Calculated properties

## CuGeAsTe (Pca21)
r2SCAN+rVV10 results
shear modulus G: 31 GPa
Young modulus: 81 GPa

## Sc5S2 (C2/c)
r²SCAN results
shear modulus G: 28 GPa
Young modulus: 75 GPa

## Mg2Sn2As3P (No. 5)
r2SCAN+rVV10 results
shear modulus G: 26 GPa
Young modulus: 67 GPa

## ScInTe3 (No. 160)
r²SCAN results
shear modulus G: 12 GPa
Young modulus: 29 GPa

## TiRhZn (No. 164)
r²SCAN results
shear modulus G: 50 GPa
Young modulus: 137 GPa

## Ni4AuAl3 (No. 123)
r²SCAN results
shear modulus G: 63 GPa
Young modulus: 169 GPa

## V5Ge3B (No. 193)
r²SCAN results
shear modulus G: 127 GPa
Young modulus: 289 GPa

## Pr4BBr5 (No. 12)
r2SCAN+rVV10 results
shear modulus G: 18 GPa
Young modulus: 44 GPa

## Hf4CuGe4 (No. 12)
r²SCAN results
shear modulus G: 78 GPa
Young modulus: 199 GPa

## Nd2MgSnO6 (No. 14)
r2SCAN+rVV10 results
shear modulus G: 81 GPa
Young modulus: 209 GPa

## CuFeO(PO4) (No. 62)
r2SCAN+U results
shear modulus G: 61 GPa
Young modulus: 161 GPa

## Y4Co4Ga (No. 12)
r²SCAN results
shear modulus G: 28 GPa
Young modulus: 76 GPa